Computed values

GGA-PBE gives RuAg [P-6m2] (on the lattice of CoAg) a mean Fermi velocity of 3.460 10⁵ m/s. GGA-PBE gives NiZn [P-6m2] (remark: doubtful) a mean Fermi velocity of 4.353 10⁵ m/s. PBEsol+D3(BJ) gives CaZnSn2 [P4/mmm] (remark: doubtful) a mean Fermi velocity of 6.648 10⁵ m/s. GGA-PBE predicts that L10 NiCu [P4/mmm] (-2.4% biaxial strain in the (001) plane) has a mean Fermi velocity of 3.050 10⁵ m/s and an energy relative to the unstrained cell of 8.135 meV/atom. GGA-PBEsol predicts that InFeNAs [P3m1] (remark: doubtful) has a mean Fermi velocity of 5.597 10⁵ m/s. GGA-PBEsol predicts that L11 CuPt [R-3m] (in the unit cell of NiPt) has a mean Fermi velocity of 7.674 10⁵ m/s, a Drude plasma energy (mean over directions) of 7.165 eV, a Drude plasma energy (in the basal plane) of 8.021 eV, a Drude plasma energy (along c) of 5.034 eV, a resistivity times mean free path, ρλ (mean over directions) of 8.109 10⁻¹⁶ Ω m² and a resistivity times mean free path, ρλ (in the basal plane) of 6.626 10⁻¹⁶ Ω m². revPBE gives EuTlSSe [R3m] (in the unit cell of YbTlSSe) a mean Fermi velocity of 1.856 10⁵ m/s and a largest spin moment on one atom of 6.447 μB. PBE+rVV10L predicts that hcp Sn [P63/mmc] (remark: doubtful) has a mean Fermi velocity of 12.81 10⁵ m/s.